Simulation summary

(211)-oriented TiTaRu2 surface [#225]
functional: DFT (PBEsol)
work function: 4.04 eV

CdHfN2 [#122]
functional: hybrid DFT (HSE06)
computed band gap: 2.49 eV

Al2O (aluminum(I) oxide) [#225]
functional: DFT (r2SCAN)
density: 2.55 g/cm³
energy above competing phases: 2119 meV/atom
cohesive energy: 3.06 eV/atom
states at Fermi level: 0.51 per eV per atom

Cs2Bi2V2MoO12 [#9]
functional: DFT (r2SCAN)
volume: 18.2 Å³/atom

(100)-oriented spinel MgRh2O4 surface [#227]
functional: DFT (r2SCAN)
surface energy: 1.66 J/m2

LiMg2AlS4 [I-4]
functional: DFT (r2SCAN)
volume: 21.1 Å³/atom

Pb3Hf2O9F2 [#15]
functional: r²SCAN+rVV10
magnetic moment: 0.00 μB/atom

Si2TeS3 [C2], (011) surface
functional: r²SCAN+rVV10
remark: may be polar
surface energy: 0.72 J/m2

(110)-oriented Ba3Si4H2 surface [#15]
functional: DFT (r2SCAN)
ionization potential: 3.85 eV

BaHfF6 [R-3]
functional: DFT (r2SCAN)
electronic permittivity by r2SCAN: 2.38

AlSnSbO6 [P312]
functional: TASK
computed excess of the least direct gap over the band gap in TASK: 0.03 eV

HfIr3H [#99]
functional: DFT (r2SCAN)
volume: 12.7 Å³/atom

KCu3S2 [#166]
functional: DD-r²SCANH with spin-orbit coupling
excess of the least direct gap over the band gap by DD-r2SCANH: 0.00 eV

Mn7IrO16 [Cmmm]
functional: r²SCAN+U
remark: the magnetic order is undecided
largest atomic moment: 2.76 μB
magnetisation: 0.71 T
size of the spin polarisation at Fermi level: 92 %
lead of parallel spins over the best other order: -4 meV per magnetic atom

(001)-oriented Sr5As4 surface [#64]
functional: r²SCAN+rVV10
ionization potential: 2.64 eV

Na2FeRhO4 [#10]
functional: r²SCAN+U
density: 5.24 g/cm³
energy above competing phases: -3 meV/atom